First-principles data

Q: What does GGA-PBE give for orthorhombic Nb3CN2 (space group Immm, orthorhombic)?
A: The density of states within about 0.2 eV of the Fermi level is 0.409 states/eV per atom.

Q: What does GGA-PBE give for an atomically thin sheet of monoclinic VTaTe4 (space group P2/m, monoclinic) (1L)?
A: The density of states within about 0.2 eV of the Fermi level is 0.476 states/eV per atom, the spin polarisation near the Fermi level is 14.32 % and the largest spin moment on one atom is 1.913 μB.

Task: estimate the DFT-LDA result for C40 VSi2 (space group P6422).
Answer: density of states within about 0.2 eV of the Fermi level 0.595 states/eV per atom

Task: estimate the GGA-PBE result for a rhombohedral NiHg2CdPb2(11-20) slab (space group R-3m, rhombohedral) (4.6 Å thick).
Answer: density of states within about 0.2 eV of the Fermi level 0.494 states/eV per atom

Q: What does AM05 give for α-MoSi2 (space group I4/mmm, tetragonal)?
A: The density of states within about 0.2 eV of the Fermi level is 0.088 states/eV per atom.

Task: estimate the DFT-LDA result for a cubic GeNiSi(110) slab (space group F-43m, cubic) (5.9 Å thick).
Answer: density of states within about 0.2 eV of the Fermi level 0.540 states/eV per atom

Q: What does GGA-PBE give for rhombohedral Si2CGe (space group R3m, rhombohedral)?
A: The density of states within about 0.2 eV of the Fermi level is 0.225 states/eV per atom and the mean Fermi velocity is 6.762 10⁵ m/s.

Q: What does DFT-LDA give for orthorhombic Ti2CN (space group Pmmn, orthorhombic)?
A: The density of states within about 0.2 eV of the Fermi level is 0.288 states/eV per atom.